Calculated properties

crystal & space group & case & theory & ρ × λ parallel to the c axis [10⁻¹⁶ Ω m²] & E(ε) − E(0) [meV atom⁻¹] & average in-plane stress (tensile positive) [GPa] \\
\hline
TaGa3 & I4/mmm & +2.4% biaxial strain in the (001) plane, other dimensions held & GGA-PBEsol & 30.81 & 18.83 & 7.527 \\